| Crystal | Case | Method | Remark | Quadrupole coupling C_Q of ⁷¹Ga [MHz] | Field-gradient asymmetry η |
|---|---|---|---|---|---|
| a-GaZnO (Ga:Zn = 5:1) | Ga atom (bonded to 4 O; to 5 O without the defect; 3.85 Å from the defect) at interstitial H (charge -1; as H on metal; nearest metals Ga at 1.5 Å, Zn at 2.0 Å, Ga at 3.0 Å, Ga at 3.3 Å and Ga at 3.3 Å) | r²SCAN | such values missed their lab check; a learned potential made the glass; usually not the lowest form at this charge; includes a lasting rearrangement of the glass | 28.7 | 0.23 |